crystal & functional & remark & result \\
\hline
the reaction CH3C(C)CHC(CH3)CH2O* → CH3C(C)CHC(CH3)CHO* + H* on Ru(0001) & RPBE//rev-vdW-DF2 & - & activation barrier relative to the adsorbed reactant 0.68 eV \\
SiBrCl(a) → SiCl(a) + Br(a) on the Si-terminated (10-12) face of TaSi2 & optB88-vdW//rev-vdW-DF2 & the same calculation in rev-vdW-DF2 missed its lab check & activation barrier relative to the adsorbed reactant 0.17 eV \\
dissociation of adsorbed C2H6 into 2 adsorbed CH3 on the N/Ti-terminated TiN(100) surface & optB88-vdW//rev-vdW-DF2 & the same calculation in rev-vdW-DF2 missed its lab check & activation barrier relative to the adsorbed reactant 2.84 eV; apparent activation energy relative to the gas-phase reactant 2.51 eV \\
loss of one H atom from adsorbed CH3NCH2 to the Si/Ti-terminated Ti5Si3(0001) surface, leaving CH3NCH* and H* & optB88-vdW//rev-vdW-DF2 & the same calculation in rev-vdW-DF2 missed its lab check; the program warned about an electronic state & activation barrier relative to the adsorbed reactant 0.41 eV; apparent activation energy relative to the gas-phase reactant -2.38 eV \\